Within r2SCAN+rVV10, a wurtzite Al<sub>0.67</sub>Sc<sub>0.33</sub>N(0001) film sandwiched between two Mo(110) electrodes under short-circuit boundary conditions (8 cation planes thick, ordered alloy with zigzag chains of the rarer cation, bcc Mo strained to fit the film, abrupt single-domain model, polarized from bottom to top, with one N vacancy in the outermost layer at the top interface, one per 83 Å², neutral cell) (remark: not checked against measurements) is found to have an E<sub>f</sub>(vacancy) (vs. N<sub>2</sub> at 0 K, uncorrected) of 3.36 eV, a defect-induced Bader electron gain of the bottom electrode's own atoms of 0.07 and a Bader electron transfer from the defect to the top electrode atoms of 0.12.
a shorted capacitor of polar (Pca21) ZrO2 (111) between Ru(0001) electrodes (6 cation planes thick, hcp Ru strained to fit the film, abrupt single-domain model, polarization counted from cubic fluorite, polarized from bottom to top, with one O vacancy just above cation plane 1 from the bottom (by its place in the cubic fluorite), on a site that is fourfold in the bulk, one per 46 Å², neutral cell) was studied in PBEsol with a finer k-mesh on r2SCAN+rVV10 geometries (remark: not checked against measurements; includes a local reversal of the film's polarization), where its E<sub>f</sub>(vacancy) (vs. O<sub>2</sub> at 0 K, uncorrected) equals 4.49 eV.
Within r2SCAN+rVV10, a short-circuited Rh(111)/Hf<sub>0.5</sub>Zr<sub>0.5</sub>O<sub>2</sub>(111)/Rh(111) capacitor with the film in the ferroelectric Pca2_1 phase (6 cation planes thick, ordered alloy, fcc Rh strained to fit the film, abrupt single-domain model, polarization counted from cubic fluorite, polarized from bottom to top, with one O vacancy just under cation plane 2 from the bottom (by its place in the cubic fluorite), on a site that is threefold in the bulk, one per 45 Å², neutral cell) (remark: not checked against measurements; includes a local reversal of the film's polarization; the defect may be spread over several sites; includes a slide or shear of the stack) is found to have an E<sub>f</sub>(vacancy) (vs. O<sub>2</sub> at 0 K, uncorrected) of 4.70 eV.
a wurtzite-phase AlN(0001) film with top and bottom CoAl(110) electrodes shorted together (8 cation planes thick, CsCl-type CoAl strained to fit the film, abrupt single-domain model, polarized from bottom to top, with one N vacancy in the outermost layer at the top interface, one per 42 Å², neutral cell) was studied in RPBE on r2SCAN+rVV10 geometries (remark: not checked against measurements; an energy is sensitive to spin; includes a slide or shear of the stack), where its E<sub>f</sub>(vacancy) (vs. N<sub>2</sub> at 0 K, uncorrected) equals 2.44 eV.